Computed values

At the DD-r2SCAN level, the Se–B complex (Se_Si–B_Si) in diamond cubic Si (spin magnetic moments of 0 and 1 μB in charge states +1 and 0, respectively) (remark: from an extrapolated curve; such barriers missed their lab check, and real ones can be far lower) shows a height of the crossing point above the initial-state minimum in the configuration coordinate diagram, electron capture at q = +1 of 1.33 eV.
At the binary-encounter-Bethe (BEB) theory on G0W0 levels//ωB97X-D3(BJ) level, gaseous GeMe3Et (name: ethyltrimethylgermane) (remark: not checked against measurements) shows a kiz (Maxwellian, Te = 2 eV) of 4.3e-16 m³/s, a kiz (Maxwellian, Te = 3 eV) of 3.8e-15 m³/s, a kiz (Maxwellian, Te = 5 eV) of 2.6e-14 m³/s and a kiz (Maxwellian, Te = 10 eV) of 1.4e-13 m³/s.
At the PBEsol ΔSCF on r2SCAN+rVV10 geometries level, a C atom (bonded to H, 2 C and Al; one of 3 alike) of intact adsorbed Al(iPr)3 on OH-terminated α-cristobalite SiO2(101) bearing 4.9 single Si–OH groups per square nanometer (adsorbed at an areal density of 0.61/nm²) (remark: not checked against measurements) shows a core-level C 1s binding-energy shift (relative to C bonded to H, 2 C and Al in gaseous Al(iPr)3) of -0.85 eV.
According to r2SCAN+rVV10//rev-vdW-DF2, the reaction Co(CO)3(NO)* → Co(CO)2(NO)* + CO* on Si-terminated CoSi2(111) precovered with 8.1 H per nm² (1.12 nm² cell) (remark: the same calculation in rev-vdW-DF2 missed its lab check on clean surfaces' barriers; counts from the reactant's rearranged layer; the top may be too high, as its layer is in a higher form than the reactant's; any barrier to entering the layer is left out) has an apparent activation energy relative to the gas-phase reactant of 0.04 eV.
At the rev-vdW-DF2 level, Al-terminated NiAl(100) with an adlayer of F atoms (A = 1.0 nm²) (remark: not checked against measurements) shows an average formation energy per adsorbate at a coverage of 16.1 nm⁻², relative to gas-phase F2 of -4.53 eV.
At the HSE06 level, the vacancy–Ti complex (Vac_O–Ti_Hf) in o-HfO2 (Pca21) (charge +1, spin 1/2, on the O site with 4 Hf at a mean 2.18 Å, about C1 symmetry, nucleus: O with 2 Hf at 2.05 to 2.09 Å and 1 Ti at 2.14 Å, 2.14 Å from the atom with the most spin) (remark: the electron may be partly the host's own) shows an isotropic ¹⁷O hyperfine constant A_iso of 1.80 MHz, a uniaxial hyperfine constant b of the oxygen-17 nucleus (A∥ = a + 2b) of -2.37 MHz, a ¹⁷O quadrupole coupling constant of 2.66 MHz, a quadrupolar asymmetry parameter ηQ of 0.48, a net spin within the atom's Voronoi cell of 0.022 electrons and a PAW-sphere p spin population of the atom of 0.002 electrons.
At the r2SCAN level, an O atom (bonded to 3 Ga and 1 Zn; 2.61 Å from the defect) at an O vacancy holding one H (charge -1; as H on metal; the missing O was bonded to 3 Ga; nearest metals Ga at 1.7 Å, Ga at 1.8 Å, Ga at 2.2 Å, Zn at 2.9 Å and Ga at 3.1 Å) in amorphous Ga-Zn oxide (Ga:Zn = 2:1) (remark: such values missed their lab check; a learned potential made the glass; metals trap two of the electrons; the sign means little, as η is near 1) shows a NQCC C_Q for ¹⁷O of 2.10 MHz and a ηQ of 0.98.
At the HSE06 level, the Si–N complex (Si_Al–N_O) in theta-Al2O3 (C2/m) (charge +1, spin 1/2, on the Al site with 4 O at a mean 1.77 Å and the O site with 3 Al at a mean 1.79 Å, about C1 symmetry, nucleus: O with 1 Si at 1.64 Å and 2 Al at 1.97 to 1.98 Å, 2.69 Å from the atom with the most spin) (remark: the sign means little, as η is near 1) shows a ¹⁷O quadrupole coupling constant of -3.92 MHz and a quadrupolar asymmetry parameter ηQ of 0.94.
At the HSE06 (partly with r2SCAN force constants) + T-matrix and Boltzmann transport level, a Pt atom occupying a Ga lattice site (Pt_Ga) in GaInZnO4 (R3m) (ordered structure, neutral charge state with 1 unpaired electron, defect concentration 1×10²⁰ cm⁻³) (remark: the same calculation in r2SCAN missed its lab check; leaves out scattering by the defect's spin or reorientation; the real, disordered material conducts heat much less well) shows a lattice thermal conductivity perpendicular to the c axis at 300 K of 18.4 W/m·K and a κL ∥ c at 300 K of 13.7 W/m·K.
According to r2SCAN+rVV10, a single Ni adatom at a close-packed step on the Nb(110) surface (remark: the program warned about an electronic state; the slab's magnetism may be an artefact) has a total-energy difference, adatom at the base of the step minus adatom on the terrace of -0.563 eV.
At the HSE06 level, Sn on Ti's site in rutile TiO2 (P42/mnm) (remark: this charge state isn't settled) shows a shortest Sn–O bond length, q = +2 of 1.94 Å and an off-centre displacement of the Sn atom at charge +2 of 0.28 Å.
At the r2SCAN level, an O atom (bonded to 4 Zn; 3.27 Å from the defect) at an O vacancy with one H 3.5 Å away (charge -1; as H on metal; the missing O was bonded to 1 In and 3 Zn; the metals nearest to the vacant site are In at 1.6 Å, Zn at 1.9 Å, Zn at 2.6 Å, Zn at 2.6 Å and Zn at 3.0 Å) in amorphous In-Zn oxide (In:Zn = 1:5) (remark: such values missed their lab check; a learned potential made the glass; metals trap two of the electrons, and in HSE06 such forms are almost never as stable as charge +1; includes a lasting rearrangement of the glass) shows a NQCC C_Q for ¹⁷O of 3.04 MHz and a ηQ of 0.60.
At the LAK on r2SCAN geometries level, an O atom (bonded to 2 Ga and 1 Zn; to 2 Ga and 2 Zn without the defect; 2.85 Å from the defect) at interstitial H (charge -1; as a hydroxyl; nearest metals Zn at 2.3 Å, Zn at 2.4 Å, Ga at 2.6 Å, Zn at 2.8 Å and Ga at 3.1 Å) in amorphous indium gallium zinc oxide with an atomic ratio of In:Ga:Zn = 1:2:1 (remark: such values missed their lab check; a learned potential made the glass; metals trap two of the electrons, and in HSE06 such forms are almost never as stable as charge +1) shows a NQCC C_Q for ¹⁷O of 4.96 MHz.
According to TASK, an O vacancy with 2 N in place of 2 O beside it near the interface of amorphous SiO2 on β-Ga2O3(-201) (1.0 Å on the β-Ga2O3 side of interface 1) (remark: one site in one model; a metastable level in HSE06; involves a charge at which two N have bonded as N2 or its anion; the defect moves or rebonds away from this site; includes a wider rearrangement of the stack; the same calculation in HSE06 missed its lab check) has a (+4/+3) defect level above EV of β-Ga2O3 of 1.69 eV and a (+3/+2) defect level above EV of β-Ga2O3 of 1.52 eV.
At the r2SCAN level, an O atom (bonded to 1 In and 2 Ga; to 1 In and 3 Ga without the defect; 2.90 Å from the defect) at an O vacancy holding two H (charge 0; as two H on metals; the missing O was bonded to 1 In, 1 Ga and 1 Zn; nearest metals Ga at 1.7 Å, Zn at 2.1 Å, In at 2.3 Å, Ga at 3.3 Å and Ga at 3.7 Å) in amorphous indium gallium zinc oxide with an atomic ratio of In:Ga:Zn = 1:4:1 (remark: such values missed their lab check; a learned potential made the glass) shows a NQCC C_Q for ¹⁷O of 3.10 MHz and a ηQ of 0.35.
At the r2SCAN level, an O atom (of a hydroxyl; neighbours In at 2.29 Å (which has 6 O), In at 2.38 Å (5 O), In at 2.41 Å (6 O); H at 0.983 Å; 0.98 Å from the defect) at interstitial H (charge -1; as a hydroxyl; nearest metals Ga at 2.3 Å, In at 2.8 Å, In at 2.8 Å, In at 2.9 Å and Ga at 2.9 Å) in amorphous indium gallium zinc oxide with an atomic ratio of In:Ga:Zn = 2:3:1 (remark: such values missed their lab check; a learned potential made the glass; metals trap two of the electrons, and in HSE06 such forms are almost never as stable as charge +1; includes a lasting rearrangement of the glass) shows a NQCC C_Q for ¹⁷O of -5.44 MHz and a ηQ of 0.43.
According to B2GP-PLYP-D3(BJ)//ωB97X-D3(BJ), the gas-phase ion-pair formation e⁻ + LaCl2(OEt) → LaCl2⁺ + OEt⁻ + e⁻ (remark: not checked against measurements) has a thermochemical threshold Eth(0 K) of 9.31 eV.
At the r2SCAN level, the H–vacancy complex (H_i–Vac_C) in diamond (C) (spin magnetic moments of 1 and 2 μB in charge states 0 and -1, respectively) (remark: may be a broken-symmetry spin state; such values missed their lab check) shows a reorganisation energy λ for q = 0, starting at the q = -1 equilibrium geometry of 0.10 eV, a HR factor, q = 0, starting at the q = -1 geometry of 1.2, an effective phonon energy ħΩ in charge state 0, along the 0/-1 configuration coordinate of 88 meV, a reorganisation energy λ for q = -1, starting at the q = 0 equilibrium geometry of 0.10 eV, a HR factor, q = -1, starting at the q = 0 geometry of 1.1 and an effective phonon energy ħΩ in charge state -1, along the 0/-1 configuration coordinate of 86 meV.
At the r2SCAN+rVV10 level, orthorhombic Pca2_1 ZrO2:Sr (3.12% of cation sites) with compensating vacancies on 1.56% and additional uncompensated vacancies on 1.56% of the O sites (zero pressure, one Zr31SrO62 SQS) shows an ECN(Sr) of 6.3, an average bond length of Sr of 2.442 Å, an ECN(Zr) of 6.5, an average bond length of Zr of 2.142 Å, an ECN(O) of 3.4 and an average bond length of O of 2.144 Å.
At the r2SCAN level, an O atom (bonded to 3 In and 1 Ga; 3.98 Å from the defect) at interstitial H (charge -1; as a hydroxyl; nearest metals Ga at 2.4 Å, In at 2.6 Å, Ga at 2.8 Å, In at 3.0 Å and In at 3.1 Å) in amorphous In-Ga oxide (In:Ga = 2:1) (remark: such values missed their lab check; a learned potential made the glass; metals trap two of the electrons, and in HSE06 such forms are almost never as stable as charge +1) shows a NQCC C_Q for ¹⁷O of 2.53 MHz and a ηQ of 0.72.
According to ωB97M-V/SMD//B3LYP-D4, transition state 1 of the aqueous Si(NH2)3-NH2 + HF reaction (Si-N cleavage, silicon nitride cluster model) (4 further explicit waters, etchant at 1 mol/L, associative path; at this point: Si-F forms) has a Wiberg bond index (WBI) for the Si-N bond to the departing group of 0.53, an IAO charge on the central Si atom of 1.75 e, an IAO partial charge of the leaving nitrogen atom of -0.78 e and a forming-bond Si–F Wiberg index of 0.17.
At the r2SCAN level, an O atom (bonded to 2 In and 2 Zn; 2.92 Å from the defect) (the higher in shift of 2 such) at an O vacancy (charge +2; the missing O was bonded to 2 In and 2 Zn; nearest metals Zn at 2.3 Å, Zn at 2.3 Å, In at 2.7 Å, In at 3.0 Å and Zn at 3.0 Å) in amorphous In-Zn oxide (In:Zn = 1:2) (remark: not checked against measurements; a learned potential made the glass; without the cell's charged background, about 0.2 eV higher per unit of positive charge; with the core hole its sign may differ) shows an initial-state oxygen 1s core-electron binding energy minus its mean value in the film without defects of 0.10 eV and an initial-state O 1s core-level shift (CLS) from the same atom's binding energy in the pristine structure of 0.12 eV.
At the ωB97X-D3(BJ) level, the gas-phase protolysis Ti(OH)2Cl2 + H2O → Ti(OH)3Cl + HCl shows an entropy of activation at 298 K with respect to the free reactants (singlet channel, 1 bar standard state) of -147.6 J/(mol K) and a change in zero-point energy on going from the free reactants to the singlet transition state of -4.0 kJ/mol.
According to r2SCAN+rVV10//rev-vdW-DF2, the reaction (Cp)* → cyclo[CCHCHCHCH]* + H* on Al/Ru-terminated RuAl(110) (remark: not checked against measurements; the slab's lower magnetic state isn't used) has a reaction energy with each species adsorbed separately of -0.14 eV.
At the harmonic transition-state theory on RPBE//rev-vdW-DF2 level, the reaction SiH2I2* → SiH2I* + I* on Si-terminated C54-TiSi2(111) precovered with 5.9 I per nm² (A = 1.36 nm²) (remark: the surface itself rearranges; the layer has a lower arrangement that the search missed) shows a log10 of the reverse rate coefficient in s⁻¹ per surface site at 300 °C, for unit coverages of the reacting species of 1.8.
According to PBE0-D3(BJ)/SMD//B3LYP-D4, the aqueous cleavage of the Si-N bond of Si(OSi(OH)3)(OH)2-NHSiH3 (a cluster model of nitride with silica on it) by water (helped by NH3) (associative pathway, 3 additional explicit waters, etchant concentration 1 mol/L) (remark: this method missed its lab check; ωB97M-V's Si-N barriers are far below those from measured etch rates) has a Gibbs free energy barrier at 25 °C (largest rise from the reactants or any preceding minimum) of 49.0 kJ/mol and a lg(k/s⁻¹) per bond from Eyring theory at 25 °C and c(etchant) = 1 mol/L of 4.2.
At the HSE06 level, a Pt atom occupying a Si lattice site (Pt_Si) in ZrSiO4 (I41/amd) shows a shortest Pt–O bond length, q = +2 of 1.77 Å, an off-centre displacement of the Pt atom at charge +2 of 0.31 Å, a shortest Pt–O bond length, q = +1 of 1.82 Å, an off-centre displacement of the Pt atom at charge +1 of 0.02 Å, a shortest Pt–O bond length, q = 0 of 1.85 Å and an off-centre displacement of the Pt atom at charge 0 of 0.06 Å.
According to r2SCAN on r2SCAN+rVV10 geometries, a surface Cu atom (bonded to 9 Cu, and to F of the adsorbate; level with the adsorbate-free surface's top heavy atom; one of 5 alike) beside intact adsorbed SnF4 on bare Cu(111) (coverage 1.14 per nm²) (remark: partly dissociated, with a bond stretched by over 18%) has a Q_Bader of Cu (ground state) of 0.17 e, a Bader charge on Cu in the core-hole state, including the charge of the hole of 0.66 e and a full span of initial-state Cu 2p3/2 XPS shifts within the set of like atoms (highest − lowest) of 0.19 eV.
According to ωB97M-V//ωB97X-D3(BJ), the product complex of the gas-phase ligand exchange Sc(N(CH3)2)3 + Al(CH3)3 → Sc(N(CH3)2)2(CH3) + Al(N(CH3)2)(CH3)2 (spin singlet) (remark: not checked against measurements) has an enthalpy relative to the separated reactants at 298 K of -229.1 kJ/mol.
According to HSE06 on r2SCAN geometries, a Zn atom (neighbours O at 1.92, 1.95, 1.95 and 2.05 Å; nearest metal Ga at 3.06 Å; 5.05 Å from the defect) at an O vacancy holding one H (charge 0; as H on metal; the missing O was bonded to 4 Zn; nearest metals Zn at 2.0 Å, Zn at 2.0 Å, Zn at 2.1 Å, Zn at 2.3 Å and Zn at 3.5 Å) in amorphous GaZnO_x (Ga/Zn = 1/5) (remark: a learned potential made the glass; it may ionize in a larger cell; this form is never the stable one in HSE06) has a s-orbital spin population in the atom's PAW sphere of 0.003 electrons, an atomic p spin population (PAW sphere) of 0.002 electrons and an atomic d spin population ρd within the PAW radius of 0.001 electrons.
According to rev-vdW-DF2//r2SCAN+rVV10, the ligand transfer F* + SiCl2(CH3)2 → Cl* + SiFCl(CH3)2, which hands Cl to a top Li atom (originally bonded to 5 F) on LiF(100) (1.18 nm² cell) (remark: r2SCAN+rVV10 missed its lab check on barriers; a lower path may exist; the product has a lower form) has an overall activation energy with desorption included, taken as the largest climb from any state to a later one of 1.70 eV.
According to HISS, an O vacancy with added NH near the interface of amorphous HfO2 on amorphous In2O3 (0.0 Å from interface 1 on the amorphous HfO2 side) (remark: one site in one model; the glass itself may hold the carrier; the passivant doesn't stay bonded at the defect; the defect moves or rebonds away from this site; includes a wider rearrangement of the stack; its depth differs with its charge; the same calculation in HSE06 missed its lab check) has a (+6/+5) charge transition level above the VBM of amorphous In2O3 of 0.69 eV and a (+5/+3) charge transition level above the VBM of amorphous In2O3 of 2.24 eV.